When cobalt gallium carbide (Co$_3$GaC) (space group Pm-3m, #221) is calculated with DFT (PBEsol) (remark: doubtful: the average over energy may be far from the value at the Fermi level itself, and can even change the other way), the density of states within about 0.2 eV of the Fermi energy is 0.552 states/eV per atom. We ran DFT (r2SCAN) on the Ir-Rh-In compound IrRh$_6$In (space group P4/mmm, #123) (under uniaxial strain of +3% in the [001] direction, other dimensions fixed) and found that its density of states within about 0.2 eV of the Fermi energy is 0.897 states/eV per atom, its E(ε) − E(0) is 13.31 meV/atom and its uniaxial stress (tension positive) is 9.792 GPa. When the Pd-Rh-Cu compound Pd$_2$Rh$_2$Cu (space group Cmcm, #63) is calculated with HSEsol, the density of states within about 0.2 eV of the Fermi energy is 1.013 states/eV per atom. When NiCu6 (space group Fmmm) is calculated with DFT (r2SCAN), the density of states within about 0.2 eV of the Fermi energy is 0.405 states/eV per atom. When palladium silicide (Pd$_3$Si$_4$) (space group C2/m, #12) ((001) biaxial strain, ε = +2%) is calculated with DFT (PBEsol), the density of states within about 0.2 eV of the Fermi energy is 0.327 states/eV per atom and the mean in-plane stress σ$_∥$ (positive = tensile) is 3.481 GPa. We ran DFT (PBEsol) on MnP-type MoAs (uniaxial [010] strain of +0.75%) and found that its density of states within about 0.2 eV of the Fermi energy is 0.571 states/eV per atom, its E(ε) − E(0) is 0.520 meV/atom and its uniaxial stress (tension positive) is 1.332 GPa. When Zr4SiN5 (space group R-3m) (at 2 GPa) is calculated with DFT (LDA), the density of states within about 0.2 eV of the Fermi energy is 0.345 states/eV per atom. We ran DFT (r2SCAN) on palladium silicide (Pd$_4$Si) (space group P4/nmm, #129) (applied [100]–[001] shear of +3.6%) and found that its density of states within about 0.2 eV of the Fermi energy is 0.365 states/eV per atom, its E(ε) − E(0) is 3.174 meV/atom and its shearing stress (τ) is 1.830 GPa. When 1T-MoSe$_2$ is calculated with r2SCAN-L, the density of states within about 0.2 eV of the Fermi energy is 0.442 states/eV per atom and the Fermi-surface average of v$_F$ is 3.394 10⁵ m/s. We ran DFT (PBEsol) on the Ru-Ni compound Ru$_4$Ni$_5$ (space group I4/mmm, #139) and found that its density of states within about 0.2 eV of the Fermi energy is 1.489 states/eV per atom, its Hill-averaged shear modulus G$_H$ is 129.3 GPa, its Young's modulus (Voigt–Reuss–Hill average) is 334.8 GPa, its C11 is 467.7 GPa, its C12 is 130.6 GPa and its C13 is 207.5 GPa. We ran DFT (LDA) on molybdenum chromium germanide (MoCr$_2$Ge) (space group Ama2, #40) ((010) biaxial strain, ε = -1%) and found that its density of states within about 0.2 eV of the Fermi energy is 0.699 states/eV per atom. When In3GaN2As2 (space group Pmm2) is calculated with DFT (PBEsol), the density of states within about 0.2 eV of the Fermi energy is 0.189 states/eV per atom.